First-principles data

r2SCAN+rVV10 run on Pca2₁ HfO2 with 12.5% Gd on cation sites, compensated by vacancies on 3.12% of O sites, (111) thin film, in-plane biaxial strain -2%, one Hf28Gd4O62 quasirandom supercell, homogeneous ferroelectric switching along the Pbcm path in which O²⁻ penetrates the cation planes (remark: 4f levels left out) finished: VTS per cation = 32.93 Å3, calculated energy band gap (at the transition state) = 3.68 eV
r2SCAN+rVV10 run on In-Y co-doped h-BN-like AlN (12.5% In, 12.5% Y of cation sites), constrained to be planar, fully relaxed, single Al36In6Y6N48 SQS finished: unit-cell volume per cation site = 22.46 Å3, lattice parameter ratio c/a = 1.286
r2SCAN+rVV10 run on zinc blende polymorph of Zn0.67Mg0.33O with an anion-site Se fraction of 8.33%, fully relaxed, single Zn32Mg16O44Se4 SQS finished: unit-cell volume per cation site = 24.76 Å3
r2SCAN+rVV10 run on polar orthorhombic (Pca21) HfO2 with Ti on 12.5% of the cation sites, (111) film at -2% biaxial strain, one quasi-random Hf28Ti4O64 cell, uniform polarization reversal through the tetragonal structure (remark: the tetragonal structure is distorted) finished: VTS per cation = 32.69 Å3, calculated energy band gap (at the transition state) = 3.56 eV